Sc2S2BrI [Pmm2, No. 25], nanosheet, 2 layers | HSEsol (remark: doubtful) | ionization energy: 6.75 eV
PbSnSSe [Cm], (010) surface, 4.2 Å film | HISS | ionization energy: 5.83 eV
ZnSnO2 [Pm, No. 6], (010) slab, 8.5 Å film | HSE03 | ionization energy: 4.78 eV
GeTe2 [I-42d], (110) surface, 16.4 Å film | DFT-PBEsol | ionization energy: 4.92 eV
Ti2Y2O5S2 [I4/mmm, No. 139], (101) slab, 7.4 Å film | r2SCAN+rVV10 | ionization energy: 5.14 eV
SrTeO4 [C2/c, No. 15], (001) slab, 4.1 Å film | N12 | ionization energy: 5.81 eV
NaO2Cl [C2/c], (100) surface, 8.7 Å film | hybrid DFT (HSE06) | ionization energy: 6.13 eV
CdAs2 [P41212], (001) surface, 5.1 Å film | HISS | ionization energy: 5.15 eV
WSe2, nanosheet | DFT (LDA) | ionization energy: 5.37 eV
RbCl2F [P4/mmm, No. 123], (110) slab, 16.8 Å film | hybrid DFT (HSE06) | ionization energy: 7.25 eV
NaC [Immm], (010) surface, 10.8 Å film | hybrid DFT (HSE06) | ionization energy: 6.03 eV
ScPS4, point defect Pb_Sc in a sheet, 1 in 6 | DFT-PBEsol | ionization energy: 6.25 eV
BiAuBaSe3 [P21/m, No. 11], (010) slab, 8.5 Å film | DFT-PBEsol (remark: doubtful: the cells may differ in a second way, such as a distortion that only some of them made, so their differences needn't come from the stated change) | ionization energy: 5.61 eV
pyrite-type GeN2, (001) slab, 7.0 Å film | N12 | ionization energy: 4.77 eV
MnNaRb2O4 [P21/m, No. 11], (010) slab, 8.9 Å film | DFT-PBEsol | ionization energy: 3.48 eV
FrKCl2 [R-3m], (11-20) surface, 7.0 Å film | DFT (r2SCAN) | ionization energy: 5.61 eV